| Formula | Space group | System | Functional | Substitutional energy [eV] |
|---|---|---|---|---|
| Zn4S2SeTe | P-4m2, #115 | As_S center, 1 in 8 | r2SCAN+D4 | 2.28 |